{"compound": "amorphous InGaZnO4 generated with a cooling rate of 270 K/ps", "system": "Ga atom (bonded to 4 O; 2.74 Å from the defect) at an O vacancy holding one H (charge +1; as H on metal; the missing O was bonded to 2 In and 2 Zn; nearest metals Zn at 1.8 Å, Zn at 1.8 Å, In at 2.6 Å, In at 2.7 Å and Ga at 2.8 Å)", "method": "LAK on r²SCAN geometries", "remark": "such values missed their lab check; a learned potential made the glass", "⁷¹Ga NMR quadrupolar coupling parameter C_Q [MHz]": -11.9}